Simulation summary

Compound & Symmetry & Functional & Result \\
\hline
Na$_{2}$PtH$_{8}$ & #12 & r2SCAN & mean Na Bader volume 10.1 Å3; mean Pt Bader volume 22.8 Å3; mean H Bader volume 8.3 Å3 \\
Cs3CoBr5 & I4/mcm & r2SCAN+U+rVV10 & mean Cs Bader volume 38.6 Å3; mean Co Bader volume 13.8 Å3; mean Br Bader volume 42.0 Å3 \\
Th3P4-type U$_{3}$As$_{4}$ & - & r2SCAN & mean U Bader volume 20.7 Å3; mean As Bader volume 24.3 Å3 \\
NaBa$_{4}$B$_{10}$O$_{18}$ClF$_{2}$ & #14 & r2SCAN & mean Na Bader volume 8.2 Å3; mean Ba Bader volume 24.6 Å3; mean B Bader volume 1.3 Å3; mean O Bader volume 14.1 Å3; mean Cl Bader volume 35.5 Å3; mean F Bader volume 15.8 Å3 \\
Ba2SrPt & Pnna & r2SCAN & mean Ba Bader volume 46.2 Å3; mean Sr Bader volume 49.6 Å3; mean Pt Bader volume 52.2 Å3 \\
Pd5GeBi & P4/mmm & r2SCAN & mean Pd Bader volume 17.2 Å3; mean Ge Bader volume 12.6 Å3; mean Bi Bader volume 19.2 Å3 \\
La$_{2}$AgO & #63 & r2SCAN & mean La Bader volume 24.6 Å3; mean Ag Bader volume 28.2 Å3; mean O Bader volume 12.9 Å3 \\
C26H22Bi2Br6S4 & P-1 & r2SCAN+rVV10 & mean C Bader volume 11.0 Å3; mean Bi Bader volume 22.0 Å3; mean H Bader volume 6.7 Å3; mean S Bader volume 21.9 Å3; mean Br Bader volume 39.2 Å3 \\
Y$_{6}$BiP$_{3}$S$_{2}$ & #12 & r2SCAN & mean Y Bader volume 15.6 Å3; mean Bi Bader volume 38.9 Å3; mean P Bader volume 31.1 Å3; mean S Bader volume 29.8 Å3 \\
Ba$_{2}$ZnSn & #11 & r2SCAN & mean Ba Bader volume 33.9 Å3; mean Zn Bader volume 35.1 Å3; mean Sn Bader volume 50.3 Å3 \\
Na3Mg(CO3)2Cl & Fd-3 & r2SCAN & mean Na Bader volume 8.9 Å3; mean Mg Bader volume 4.6 Å3; mean C Bader volume 3.4 Å3; mean O Bader volume 15.0 Å3; mean Cl Bader volume 37.9 Å3 \\
LiPd2Sn & Fm-3m & r2SCAN & mean Li Bader volume 3.3 Å3; mean Pd Bader volume 20.5 Å3; mean Sn Bader volume 18.0 Å3 \\
Sc$_{5}$Ru$_{4}$Sn & #123 & r2SCAN & mean Sc Bader volume 10.5 Å3; mean Ru Bader volume 23.5 Å3; mean Sn Bader volume 28.7 Å3 \\
Cr$_{3}$Pd$_{12}$Zn & #123 & r2SCAN & mean Cr Bader volume 10.6 Å3; mean Pd Bader volume 16.0 Å3; mean Zn Bader volume 11.3 Å3 \\
Hf2WNi & P4/mmm & r2SCAN & mean Hf Bader volume 14.2 Å3; mean W Bader volume 22.1 Å3; mean Ni Bader volume 17.9 Å3 \\
Ag$_{4}$SF$_{2}$ & #10 & r2SCAN & mean Ag Bader volume 18.7 Å3; mean S Bader volume 20.4 Å3; mean F Bader volume 14.2 Å3 \\
Ca$_{2}$SnBi$_{6}$ & #12 & r2SCAN+rVV10 & mean Ca Bader volume 15.1 Å3; mean Sn Bader volume 31.5 Å3; mean Bi Bader volume 36.0 Å3 \\
SrAgAlGe2 & I-4m2 & r2SCAN & mean Sr Bader volume 19.2 Å3; mean Ag Bader volume 21.7 Å3; mean Al Bader volume 11.8 Å3; mean Ge Bader volume 27.1 Å3 \\
Sr2Ga3Al & P-6m2 & r2SCAN & mean Sr Bader volume 21.1 Å3; mean Ga Bader volume 31.7 Å3; mean Al Bader volume 20.1 Å3 \\
BaV$_{13}$O$_{18}$ & #1 & r2SCAN+U & mean Ba Bader volume 24.3 Å3; mean V Bader volume 8.3 Å3; mean O Bader volume 11.9 Å3 \\
Cu$_{2}$HfS$_{3}$ & #12 & r2SCAN & mean Cu Bader volume 13.3 Å3; mean Hf Bader volume 12.3 Å3; mean S Bader volume 24.3 Å3 \\
BaAu$_{2}$Ga$_{3}$ & #12 & r2SCAN & mean Ba Bader volume 27.3 Å3; mean Au Bader volume 27.1 Å3; mean Ga Bader volume 18.3 Å3 \\
LiRh$_{2}$Zn$_{3}$ & #65 & r2SCAN & mean Li Bader volume 3.2 Å3; mean Rh Bader volume 18.1 Å3; mean Zn Bader volume 13.6 Å3 \\
AgGaSe2 & P-4m2 & r2SCAN+rVV10 & mean Ag Bader volume 23.1 Å3; mean Ga Bader volume 14.8 Å3; mean Se Bader volume 29.9 Å3 \\